| Formula | System | Method | Remark | ¹⁷O quadrupolar coupling constant C_Q [MHz] |
|---|---|---|---|---|
| amorphous InGaZnO₄ with a low mass density of 5.53 g cm⁻³ | O atom (bonded to 2 In and 2 Zn; 3.85 Å from the defect) at interstitial H (charge -1; as a hydroxyl; nearest metals Zn at 2.5 Å, Zn at 2.5 Å, In at 2.6 Å, Ga at 2.7 Å and Ga at 2.9 Å) | LAK on r²SCAN geometries | such values missed their lab check; a learned potential made the glass; metals trap two of the electrons, and in HSE06 such forms are almost never as stable as charge +1 | -1.88 |